Calculated properties

tantalum carbide (space group Fm$\bar{3}$m), W interstitial; r2SCAN (remark: not checked against measurements); solution energy of W relative to bulk W 11.63 eV